Calculated properties

[r²SCAN] ScVCu4Al2 (space group P4/mmm): minimum copper–aluminum bond distance d_min = 2.58 Å, minimum vanadium–copper bond distance d_min = 2.58 Å, minimum scandium–copper bond distance d_min = 2.65 Å
[r2SCAN+rVV10] K2PuI4Br2 (space group C2/m): minimum plutonium–bromine bond distance d_min = 2.75 Å, minimum plutonium–iodine bond distance d_min = 2.99 Å, minimum potassium–bromine bond distance d_min = 3.28 Å
[r²SCAN] hexagonal Mg2Ni: distance between nearest nickel atoms = 2.58 Å, minimum magnesium–nickel bond distance d_min = 2.63 Å
[r²SCAN] SrMg4Zn (space group Pmma): minimum magnesium–zinc bond distance d_min = 2.69 Å, minimum strontium–zinc bond distance d_min = 3.21 Å
[r²SCAN] Ca2FeIr4Ge3 (space group P-4m2): minimum iridium–germanium bond distance d_min = 2.45 Å, minimum iron–iridium bond distance d_min = 2.47 Å, minimum calcium–germanium bond distance d_min = 3.18 Å
[r²SCAN] ScCoRuAl (space group F-43m): minimum cobalt–aluminum bond distance d_min = 2.64 Å, minimum scandium–ruthenium bond distance d_min = 2.64 Å
[r2SCAN+rVV10] YZnPS (space group R-3m): minimum zinc–phosphorus bond distance d_min = 2.42 Å, minimum yttrium–sulfur bond distance d_min = 2.61 Å
[r²SCAN] MnPdZn2 (space group I4/mmm): minimum manganese–zinc bond distance d_min = 2.71 Å, minimum palladium–zinc bond distance d_min = 2.71 Å
[r2SCAN+rVV10] FrLiCdPo2 (space group I-4m2): minimum cadmium–polonium bond distance d_min = 2.94 Å, minimum lithium–polonium bond distance d_min = 2.94 Å, minimum francium–polonium bond distance d_min = 4.06 Å
[r²SCAN] Sc3Fe2Co7 (space group R-3m): distance between nearest cobalt atoms = 2.39 Å, minimum iron–cobalt bond distance d_min = 2.41 Å, minimum scandium–cobalt bond distance d_min = 2.81 Å, minimum scandium–iron bond distance d_min = 2.84 Å
[r2SCAN+rVV10] Tl3CeU2Se6 (space group C2/m): minimum uranium–selenium bond distance d_min = 2.94 Å, minimum cerium–selenium bond distance d_min = 2.98 Å, minimum thallium–selenium bond distance d_min = 3.30 Å
[r2SCAN+rVV10] Cs2S (cesium sulfide) (space group Pnma): minimum cesium–sulfur bond distance d_min = 3.38 Å
[r2SCAN+U] Ra3U4O12 (space group C2/m): minimum uranium–oxygen bond distance d_min = 2.15 Å, minimum radium–oxygen bond distance d_min = 2.96 Å
[r²SCAN] LiSbP4O12 (space group C2/c): minimum phosphorus–oxygen bond distance d_min = 1.48 Å, minimum lithium–oxygen bond distance d_min = 1.88 Å, minimum antimony–oxygen bond distance d_min = 2.19 Å
[r²SCAN] Ba6PtAu2 (space group P21/c): minimum barium–platinum bond distance d_min = 3.06 Å, minimum barium–gold bond distance d_min = 3.32 Å
[r2SCAN+rVV10] C21H15ClO2S (space group P-1): minimum carbon–hydrogen bond distance d_min = 1.08 Å, minimum carbon–oxygen bond distance d_min = 1.36 Å, distance between nearest carbon atoms = 1.38 Å, minimum oxygen–sulfur bond distance d_min = 1.49 Å, minimum carbon–chlorine bond distance d_min = 1.74 Å